Simulation summary

[HSE06 ΔSCF on r2SCAN+rVV10 geometries] (2×1)-reconstructed Si(100) surface with one Si–OH and one Si–H per dimer, all Si–OH on the same side of the row, O atom (in a molecule with no bond to the surface; bonded to H and S; donating an H bond to O) of intact adsorbed MeSO3H, coverage 0.85 per nm² (remark: its lab check passed, but had no case like this; the surface is metastable, as it has a lower form; at best metastable, as a reacted form is lower): core-level O 1s binding energy (from the vacuum level of the adsorbate-free surface, calibrated to one measured line) = 538.20 eV
[PBEsol ΔSCF on r2SCAN+rVV10 geometries] hydroxylated (0001) surface of wurtzite ZnO with 5.6 bridging OH groups per nm², O atom (in HO2; bonded to H and O, and to Zn of the surface; accepting an H bond from O, donating an H bond to O) of reacted H2O2 (split into HO2 (on Zn) and H (on O)), coverage 0.92 per nm² (remark: the slab has an unscreened polarization field; the slab's own field lowers the top's lines by roughly 0.2 eV against the substrate's; other products may be lower): core-level O 1s binding energy (from the vacuum level of the adsorbate-free surface, calibrated to one measured line) = 535.72 eV, core-level O 1s binding-energy shift (relative to the substrate's own line) = 2.19 eV
[HSE06 ΔSCF on r2SCAN+rVV10 geometries] am-SiO₂ with a surface OH concentration of 4.1 per nm², surface O atom (bonded to Si, and to P of the adsorbate; 0.4 Å below the adsorbate-free surface's top heavy atom; one of 2 alike) beside the adsorbed product of the step O-H* + O-PCl2* → (O)2PCl* + HCl (earlier: PCl3 binds at O-H and loses Cl as HCl), coverage 0.69 per nm² (remark: its lab check passed, but had no case like this; one small patch, and a learned potential made the glass; the surface is metastable, as it has a lower form; the product may have lower forms): core-level O 1s binding energy (from the vacuum level of the adsorbate-free surface, calibrated to one measured line) = 538.63 eV, core-level O 1s binding-energy shift (relative to the substrate's own line) = 0.46 eV
[r2SCAN ΔSCF on r2SCAN+rVV10 geometries] hydroxylated rutile SnO₂(110) slab, 4.7 terminal OH and 4.7 μ-OH per nm², O atom (in CH4GaO; bonded to H and Ga; accepting an H bond from O, donating an H bond to O) of the adsorbed product of the step O-GaMe2* + H2O → O-GaMe(OH)* + CH4 (earlier: GaMe3 binds at O-H and loses Me as CH4), coverage 0.78 per nm² (remark: its lab check passed, but had no case like this; the product may have lower forms): core-level O 1s binding energy (from the vacuum level of the adsorbate-free surface, calibrated to one measured line) = 536.63 eV, core-level O 1s binding-energy shift (relative to the substrate's own line) = 0.63 eV, initial-state part of the O 1s shift (relative to the substrate's own line) = -0.58 eV, final-state (screening) part of the O 1s shift (relative to the substrate's own line) = 1.21 eV
[r2SCAN ΔSCF on r2SCAN+rVV10 geometries] β-phase Ga₂O₃ (010) facet with a hydroxyl layer of 5.8 terminally bound and 5.8 bridge-bonded OH per nm², surface O atom (bonded to 2 Ga, and to Si of the adsorbate; 0.6 Å below the adsorbate-free surface's top heavy atom) beside the adsorbed product of the step O-H* + Si2Cl6 → O-Si(SiCl3)Cl2* + HCl (SiCl3 = trichlorosilyl), coverage 0.73 per nm² (remark: its lab check passed, but had no case like this; the product may have lower forms): core-level O 1s binding energy (from the vacuum level of the adsorbate-free surface, calibrated to one measured line) = 536.25 eV, core-level O 1s binding-energy shift (relative to the substrate's own line) = 0.51 eV, initial-state part of the O 1s shift (relative to the substrate's own line) = 0.19 eV, final-state (screening) part of the O 1s shift (relative to the substrate's own line) = 0.32 eV
[r2SCAN ΔSCF on r2SCAN+rVV10 geometries] bare amorphous HfO2, surface O atom (bonded to H and 2 Hf; donating an H bond to O; 0.2 Å above the adsorbate-free surface's top heavy atom) beside reacted H2O (split into OH (on Hf) and H (on O)), coverage 0.84 per nm² (remark: its lab check passed, but had no case like this; one small patch, and a learned potential made the glass; other products may be lower): core-level O 1s binding energy (from the vacuum level of the adsorbate-free surface, calibrated to one measured line) = 537.00 eV, core-level O 1s binding-energy shift (relative to the substrate's own line) = 1.39 eV, initial-state part of the O 1s shift (relative to the substrate's own line) = 0.52 eV, final-state (screening) part of the O 1s shift (relative to the substrate's own line) = 0.87 eV
[HSE06 ΔSCF on r2SCAN+rVV10 geometries] bare α-Al₂O₃ (0001) substrate, surface O atom (bonded to 3 Al, and to B of the adsorbate; 0.1 Å above the adsorbate-free surface's top heavy atom) beside intact adsorbed BMe3, coverage 0.73 per nm² (remark: its lab check passed, but had no case like this): core-level O 1s binding energy (from the vacuum level of the adsorbate-free surface, calibrated to one measured line) = 536.36 eV, core-level O 1s binding-energy shift (relative to the substrate's own line) = 1.12 eV
[PBEsol ΔSCF on r2SCAN+rVV10 geometries] clean h-La₂O₃(0001) surface, surface O atom (bonded to 3 La, and to Hf of the adsorbate; 0.5 Å above the adsorbate-free surface's top heavy atom) beside intact adsorbed HfCp(NMe2)3, coverage 0.83 per nm² (remark: its lab check passed, but had no case like this; a little less sure, as it converged slowly): core-level O 1s binding energy (from the vacuum level of the adsorbate-free surface, calibrated to one measured line) = 534.04 eV
[HSE06 ΔSCF on r2SCAN+rVV10 geometries] ZrO₂(-111) (monoclinic, hydroxylated, bridging OH at 4.5 nm⁻²), surface O atom (bonded to H and Zr; accepting an H bond from O; 0.4 Å above the adsorbate-free surface's top heavy atom) beside intact adsorbed EtCOOH, coverage 0.75 per nm² (remark: its lab check passed, but had no case like this; at best metastable, as a reacted form is lower; a bond of the surface opens): core-level O 1s binding energy (from the vacuum level of the adsorbate-free surface, calibrated to one measured line) = 536.39 eV, core-level O 1s binding-energy shift (relative to the substrate's own line) = 1.76 eV
[RPBE ΔSCF on r2SCAN+rVV10 geometries] uncovered (111) face of palladium, O atom (in O2; bonded to O, and to 2 Pd of the surface) of reacted O3 (split into O2 (on Pd) and O (on Pd)), coverage 0.95 per nm² (remark: other products may be lower): core-level O 1s binding energy (from the Fermi level, calibrated to one measured line) = 531.18 eV
[r2SCAN ΔSCF on r2SCAN+rVV10 geometries] clean MgO(100) slab, O atom (in C5HF6O2; bonded to C, and to Mg of the surface; accepting an H bond from O; one of 2 alike) of reacted hexafluoroacetylacetone (enol) (split into C5HF6O2 (on Mg) and H (on O)), coverage 0.71 per nm² (remark: its lab check passed, but had no case like this; other products may be lower; less sure, as electrons probably drifted into a level that the hole pulls down): core-level O 1s binding energy (from the vacuum level of the adsorbate-free surface, calibrated to one measured line) = 536.42 eV, core-level O 1s binding-energy shift (relative to the substrate's own line) = 2.55 eV, final-state (screening) part of the O 1s shift (relative to the substrate's own line) = 0.01 eV
[r2SCAN ΔSCF on r2SCAN+rVV10 geometries] clean Ge(100)-p(2×2) surface with asymmetric dimers, O atom (bonded to C and Si; one of 3 alike) of intact adsorbed Si(OEt)4, coverage 0.78 per nm² (remark: its lab check passed, but had no case like this): core-level O 1s binding energy (from the vacuum level of the adsorbate-free surface, calibrated to one measured line) = 537.64 eV